Computed values

## rhombohedral ordered AlP0.2As0.2Sb0.6 (#160)
r²SCAN results
mass per unit volume: 3.838 g/cm³
mean nearest-neighbour distance: 2.519 Å
lattice constant a: 4.197 Å
length of lattice vector c: 51.56 Å
mean bond length between the Al site and its 4 nearest neighbours: 2.575 Å

## BaCdIn3 (I-4m2)
MACE-MPA-0 (machine-learned potential) results
atomic volume: 30.3 Å^3/atom

## rhombohedral Pb2SnBr6 (lead tin bromide) (#166)
DFT-LDA results
elastic stiffness coefficient c13: 13.84 GPa
elastic stiffness coefficient c33: 21.25 GPa
elastic stiffness coefficient c44: 8.57 GPa
Poisson's ratio νH in the Hill approximation: 0.314

## monoclinic Cu2CdSnSSe3 (#8), uniaxial strain ε = +1% along [010]
HSE results
calculated direct band gap: 0.797 eV
strain energy per atom: 0.510 meV per atom
σ (uniaxial, tension positive): 0.693 GPa

## OsHBr6 (C2/m), at 4 GPa
HSE06+D3(BJ) results
net magnetic moment μ: 0.00 μ_B/atom

## Ti3MoIr2 (Cmmm), -0.5% biaxial strain in the (001) plane
MACE-MPA-0 (machine-learned potential) results
atomic volume: 15.0 Å^3/atom

## rhombohedral Ga4B3As7 (#160)
PET-OMAD-S (machine-learned potential) results
E_f: 0.01 eV/atom

## TaV2C2 (Immm)
GGA-PBEsol results
remark: without LO-TO splitting
ω_max(Γ): 727 cm⁻¹

## cubic antiperovskite Ca3AuN, uniaxial strain ε = -1.2% along [001]
optB88-vdW results
remark: without LO-TO splitting
ω_max(Γ): 366 cm⁻¹

## rhombohedral CsClF6 (#166)
SevenNet-0 (machine-learned potential) results
atomic volume: 19.9 Å^3/atom

## orthorhombic CdPb3S3Se (#47)
HSEsol results
remark: doubtful
reciprocal of the direction-averaged inverse hole effective mass: 0.086 m0

## cubic Ba-Ag-La compound BaAg4La (#216)
HSE results
bulk modulus K: 46 GPa

## tetragonal Ru2ZrGe (ruthenium zirconium germanide) (#123)
DFT-LDA results
DOS within ~0.4 eV of EF: 0.245 states/eV per atom

## Ba2PtO4 (Pbam)
TASK results
calculated VBM–CBM gap: 1.11 eV

## tetragonal Mg-Mo-Au compound MgMo2Au3 (#123)
SevenNet-l3i5 (machine-learned potential) results
Voigt–Reuss–Hill shear modulus: 32.52 GPa
Hill Young's modulus EH: 90.89 GPa
elastic stiffness coefficient c11: 184.5 GPa
elastic stiffness coefficient c12: 108.4 GPa
elastic stiffness coefficient c13: 141.8 GPa
elastic stiffness coefficient c33: 197.4 GPa

## rhombohedral KNa2Au3SbP (#160)
PET-OMat-S (machine-learned potential) results
lowest zone-centre optic mode frequency (negative when imaginary): 34.80 cm⁻¹

## rhombohedral InCoF6 (indium cobalt fluoride) (#148)
r²SCAN results
remark: doubtful: two programs disagree under PBEsol
lattice constant a: 5.106 Å

## orthorhombic ordered In0.4Al0.6Sb (#44)
r²SCAN results
mass per unit volume: 4.835 g/cm³
mean nearest-neighbour distance: 2.704 Å
lattice constant a: 4.471 Å
cell length b: 22.34 Å
length of lattice vector c: 6.323 Å
mean bond length between the Sb site and its 4 nearest neighbours: 2.739 Å

## NiAl4Ge (P4/mmm)
TM results
DOS within ~0.2 eV of EF: 0.319 states/eV per atom

## tetragonal La-Y-Nb-Ru compound LaYNb4Ru6 (#139)
r²SCAN results
mass per unit volume: 9.457 g/cm³
mean nearest-neighbour distance: 2.740 Å
lattice constant a: 4.474 Å
length of lattice vector c: 21.16 Å
avg. distance from Y to its 14 NNs: 3.238 Å
avg. distance from La to its 14 NNs: 3.239 Å

## rhombohedral ordered Ti1.5Zr1.5Au (#155)
r2SCAN+rVV10 results
atomic volume: 18.5 Å^3/atom

## orthorhombic Ca-Pt-Au-Al compound Ca2Pt5AuAl4 (#65)
WC results
atomic volume: 17.9 Å^3/atom

## Na3Ca3P2Sb (P-62m)
r²SCAN results
remark: doubtful
low-frequency dielectric constant: 23.2

## rhombohedral YTlSe2 (yttrium thallium selenide) (#166)
SOGGA results
atomic volume: 27.4 Å^3/atom